Simulation summary

Crystal; Space group; Theory; D(E) averaged from about 0.4 eV below to about 0.4 eV above EF [states/eV per atom]; Modulus of rigidity (Hill average) [GPa]; VRH-averaged elastic modulus E [GPa]; Elastic stiffness coefficient c11 [GPa]; Elastic stiffness coefficient c12 [GPa]; Elastic stiffness coefficient c13 [GPa]
VCd₃Ga₃; R3̄m; GGA-PBEsol; 0.405; 48.52; 123.1; 177.3; 58.83; 44.73